Computed values

## MnV<sub>2</sub>O<sub>7</sub> (Cmmm)
r²SCAN+U results
ρ: 2.29 g/cm^3
energy above the convex hull of competing phases: 96 meV/atom

## Hf<sub>2</sub>Sn<sub>2</sub>S<sub>5</sub> (C2/m)
r²SCAN+rVV10 results
ρ: 5.74 g/cm^3
energy above the convex hull of competing phases: 113 meV/atom
cohesive energy (E<sub>coh</sub>): 5.18 eV per atom
electronic density of states at the Fermi level N(E<sub>F</sub>): 0.08 per eV per atom